[r²SCAN+rVV10] unsupported 5-cation-layer (111) slab cleaved from ferroelectric o-HfO₂ (Pca21), polar axis ∥ c, 1 (3 O → 2 N)/45 Å² per face (remark: not checked against measurements): parent-crystal ΔE vs. bulk monoclinic (P21/c) = 44.8 meV per cation, vacuum level on the side the polarization points toward minus that on the opposite side = -0.76 eV, IP − IP_bare (each from the bulk valence band edge and averaged over both faces) = -0.09 eV
[one-shot HSE06 on r²SCAN+rVV10 orbitals and geometries] unsupported 4-cation-layer Hf₀.₅Zr₀.₅O₂ (110) slab cleaved from the tetragonal P42/nmc phase, indexed on a 3.6 × 3.6 × 5.2 Å cell, Hf and Zr in alternate planes, in-plane lattice relaxed, with areas as cut, bare, held to its symmetry (remark: not checked against measurements): parent-crystal ΔE vs. bulk monoclinic (P21/c) = 125.9 meV per cation
[PBEsol on r²SCAN+rVV10 geometries] unsupported 5-cation-layer (111) slab cleaved from ferroelectric o-ZrO₂ (Pca21), polar axis: c, adsorbed HCl: 1 per face, cell area: 46 Å² (remark: not checked against measurements): parent-crystal ΔE vs. bulk monoclinic (P21/c) = 52.3 meV per cation